In the lab, CaF2 (Fm-3m) shows a refractive index of 1.43 (fluorite, at 1000 nm). In the lab, CaF2 (Fm-3m) shows a size of the birefringence of 0.0025 (evaporated film, from columnar microstructure, optic axis normal to film). When cubic calcium fluoride (r²SCAN-relaxed geometry) is calculated with r2SCAN with independent particles and r2SCAN's gap, at long wavelengths, the optical refractive index is 1.50 and the optical birefringence is 0.000.
As measured, ZnTe (F-43m) has a refractive index of 2.79 (at 1064 nm). When cubic zinc telluride is calculated with PBE+D3 (remark: of the electrons alone, at long wavelengths), the optical refractive index is 2.98 and the optical birefringence is 0.000.
When olivine lithium magnesium phosphate is calculated with revPBE (remark: of the electrons alone, at long wavelengths), the optical refractive index is 1.63 and the optical birefringence is 0.0190.
We ran DFT (r2SCAN) on aeschynite-type calcium metatantalate (remark: of the electrons alone, at long wavelengths) and found that its optical refractive index is 2.13 and its optical birefringence is 0.182.
Experiment gives BaF2 (Fm-3m) a refractive index of 1.47 (nominal over transparency range). We ran PBE+D3 on frankdicksonite (barium fluoride) (remark: of the electrons alone, at long wavelengths) and found that its optical refractive index is 1.54 and its optical birefringence is 0.000.
In experiments on NiO (Fm-3m), the refractive index is 2.38 (298 K, in the visible) and the size of the birefringence is 0.003 (at 590 nm, thin layer, single antiferromagnetic domain below Néel temperature, optic axis [111], approximate). We ran revPBE+D3 on cubic nickel(II) oxide (remark: D3 may have made this false; of the electrons alone, at long wavelengths) and found that its optical refractive index is 3.99 and its optical birefringence is 0.000.
We ran RPBE on BaNd2Ti3O10 in P2_1/m (remark: of the electrons alone, at long wavelengths) and found that its optical refractive index is 2.30 and its optical birefringence is 0.129.
In the lab, PbMoO4 (I41/a) shows a refractive index of 2.4 (wulfenite, at 589 nm) and a size of the birefringence of 0.121 (wulfenite, at 589 nm, uniaxial negative). We ran r2SCAN with independent particles and HSE06's gap, at long wavelengths on wulfenite (lead molybdate) (r²SCAN-relaxed geometry) and found that its optical refractive index is 2.27 and its optical birefringence is 0.0816.
Measurements on Sr2Nb2O7 (Cmc21) find a refractive index of 2.06 (at 589 nm, least principal value). When strontium pyroniobate in Cmc2_1 is calculated with DFT (LDA) (remark: of the electrons alone, at long wavelengths), the optical refractive index is 2.21 and the optical birefringence is 0.133.
We ran r2SCANh on Ba3MgTa2O9 in P-3m1 (remark: of the electrons alone, at long wavelengths) and found that its optical refractive index is 2.02 and its optical birefringence is 0.0219.
In the lab, Ca3Al2Si3O12 (Ia-3d) shows a refractive index of 1.734 (grossular garnet, at 589 nm). We ran r2SCAN0 on Ca3Al2Si3O12 garnet (remark: of the electrons alone, at long wavelengths) and found that its optical refractive index is 1.70 and its optical birefringence is 0.000.
Experimentally, KMgF3 (Pm-3m) has a refractive index of 1.392 (at 589 nm). We ran r2SCAN with independent particles and r2SCAN's gap, at long wavelengths on perovskite KMgF3 in Pm-3m (on the r2SCAN structure) and found that its optical refractive index is 1.44 and its optical birefringence is 0.000.
When CdF2 (Fm-3m) is measured, the refractive index is 1.562 (at 589 nm). When fluorite CdF2 in Fm-3m (on the r2SCAN structure) is calculated with DFT (PBEsol) (remark: on the structure from r²SCAN, of the electrons alone, at long wavelengths), the optical refractive index is 1.71 and the optical birefringence is 0.000.
In experiments on TiO2 (P42/mnm), the refractive index is 2.616 (rutile, at 589 nm, lower of two principal indices) and the size of the birefringence is 0.287 (rutile, visible). When rutile titanium dioxide is calculated with DFT (PBEsol) (remark: of the electrons alone, at long wavelengths), the optical refractive index is 2.81 and the optical birefringence is 0.252.
When ZnMoO4 in P-1 (on the r2SCAN+rVV10 structure) is calculated with DFT (r2SCAN) (remark: of the electrons alone, at long wavelengths), the optical refractive index is 1.89 and the optical birefringence is 0.0613.
Measurements on CuGaS2 (I-42d) find a refractive index of 2.67 (chalcopyrite) and a size of the birefringence of 0.0057 (ne < no). When chalcopyrite copper gallium sulfide (r²SCAN-relaxed geometry) is calculated with r2SCAN with independent particles and HSE06's gap, at 589 nm, the optical refractive index is 2.81 and the optical birefringence is 0.0185.